HSE06 + spin-orbit coupling predicts that In0.4375Ga0.5625As0.125P0.875/AlAs on In0.375Ga0.625P(001) has a conduction-band offset (second layer minus the first layer) of -0.105 eV, a valence-band offset (first layer minus the second layer) of 0.165 eV, a calculated bandgap of the first layer of 1.839 eV and a calculated bandgap of the second layer of 1.899 eV.

HSE06 + spin-orbit coupling gives Al0.1875Ga0.8125N/In0.125Al0.875N on Al0.1875Ga0.8125N(0001) a conduction-band offset (second layer minus the first layer) of 0.436 eV, a calculated bandgap of the first layer of 3.603 eV and a calculated bandgap of the second layer of 4.377 eV.

a dielectric-dependent hybrid + spin-orbit coupling predicts that a β-AlGa0.75In0.25O3/β-Ga1.75Al0.25O3 heterostructure on β-Ga1.75Al0.25O3(010) has a conduction-band offset (second layer minus the first layer) of -0.357 eV, a calculated bandgap of the first layer of 5.795 eV and a calculated bandgap of the second layer of 5.310 eV.

a dielectric-dependent hybrid + spin-orbit coupling gives a Pb0.5Sr0.5ZrO3/SrHfO3 heterostructure on LaScO3(001) (remark: this method failed a lab check: barrier for electrons) a conduction-band offset (second layer minus the first layer) of 0.903 eV.